First-principles data

Q: What does r²SCAN give for the O-site N dopant in amorphous InGaZnO (In/Ga/Zn = 1/1/4) (Fermi energy set to the CBM, with respect to ½N2 and ½O2) (remark: a learned potential made the glass; not checked against measurements, and a related check on crystals missed)?
A: The standard deviation over sites of the formation energy (charge +1) is 0.31 eV.

Q: What does HISS give for H interstitial in amorphous Ga-Sn-O (Ga:Sn = 1:1) (Fermi level at the conduction band edge, relative to ½H2) (remark: a learned potential made the glass; not checked against measurements; some of its traps are shallow in r2SCAN, and may ionise in a larger cell)?
A: The standard deviation over sites of the formation energy (charge -1) is 0.41 eV.

Q: What does HISS give for an O vacancy capturing one H in amorphous In-Sn-O (In:Sn = 9:1) (Fermi energy set to the CBM, with respect to ½O2 and ½H2) (remark: a learned potential made the glass; not checked against measurements; some of its traps are shallow in r2SCAN, and may ionise in a larger cell)?
A: The standard deviation over sites of the formation energy (charge +1) is 0.49 eV.

Q: What does r²SCAN give for an O vacancy capturing one H in amorphous In-Ge-O (In:Ge = 5:1) (Fermi energy set to the CBM, with respect to ½O2 and ½H2) (remark: a learned potential made the glass; not checked against measurements; some of its traps are shallow in r2SCAN, and may ionise in a larger cell)?
A: The standard deviation over sites of the formation energy (charge -1) is 0.68 eV.

Task: estimate the HISS result for an H atom trapped in an O vacancy in amorphous In-Ga-Sn-Zn oxide (In:Ga:Sn:Zn = 2:1:1:2) (Fermi energy set to the CBM, with respect to ½O2 and ½H2) (remark: a learned potential made the glass; not checked against measurements; some of its traps are shallow in r2SCAN, and may ionise in a larger cell; at some sites another trap is over 1 eV lower).
Answer: standard deviation over sites of the formation energy (charge -1) 0.56 eV

Q: What does DD-PBE0 give for an O vacancy capturing one H in amorphous Sn-Zn-O (Sn:Zn = 2:1) (Fermi energy set to the CBM, with respect to ½O2 and ½H2) (remark: a learned potential made the glass; not checked against measurements; some of its traps are shallow in r2SCAN, and may ionise in a larger cell; at some sites another trap is over 1 eV lower)?
A: The standard deviation over sites of the formation energy (charge -1) is 0.70 eV.

Task: estimate the HSE06 result for oxygen vacancy (V_O) in a-SnO2 (Fermi level at the conduction band edge, relative to ½O2) (remark: a learned potential made the glass; not checked against measurements).
Answer: standard deviation over sites of the formation energy (charge +2) 0.57 eV

Task: estimate the HISS result for interstitial H in amorphous In-Ga-Zn-O with an In:Ga:Zn atomic ratio of 10:1:1 (Fermi level at the conduction band edge, relative to ½H2) (remark: a learned potential made the glass; not checked against measurements).
Answer: standard deviation over sites of the formation energy (charge -1, counting only the hydride at -1) 0.56 eV

Task: estimate the HSE06 (relaxed in HSE06) result for an O vacancy capturing one H in amorphous In-Mg-O (In:Mg = 5:1) (Fermi energy set to the CBM, with respect to ½O2 and ½H2) (remark: a learned potential made the glass; not checked against measurements; only 6 of 12 sites gave a value; some of its traps are shallow in r2SCAN, and may ionise in a larger cell).
Answer: standard deviation over sites of the formation energy (charge -1) 0.82 eV

Task: estimate the DD-PBE0 result for the O-site N dopant in amorphous InGaZnO (In/Ga/Zn = 4/1/1) (Fermi energy set to the CBM, with respect to ½N2 and ½O2) (remark: a learned potential made the glass; not checked against measurements, and a related check on crystals missed).
Answer: standard deviation over sites of the formation energy (charge +1) 0.40 eV

Q: What does r²SCAN give for an O vacancy holding one H in amorphous In-Sn-Zn oxide (In:Sn:Zn = 1:1:1) (Fermi level at the conduction band minimum, against ½O2 and ½H2) (remark: a learned potential made the glass; not checked against measurements)?
A: The standard deviation over sites of the formation energy (charge +1) is 0.23 eV.

Task: estimate the HSE06 (relaxed in HSE06) result for an O vacancy capturing one H in amorphous In-Ti-O (In:Ti = 5:1) (Fermi energy set to the CBM, with respect to ½O2 and ½H2) (remark: a learned potential made the glass; not checked against measurements; single trapped electrons weren't searched, and may be lower in hybrids).
Answer: standard deviation over sites of the formation energy (charge +1) 0.33 eV